First-principles data

Task: estimate the PET-OMat-S (machine-learned potential) result for antiperovskite Co₃FeN.
Answer: lowest ω_opt(Γ) (< 0 if imaginary) 113.0 cm⁻¹

Task: estimate the PBEsol result for a two-dimensional (2D) nanosheet of WS₂ (tungsten disulfide) (ε_biax = -0.5% in plane).
Answer: lowest ω_opt(Γ) (< 0 if imaginary) 296.1 cm⁻¹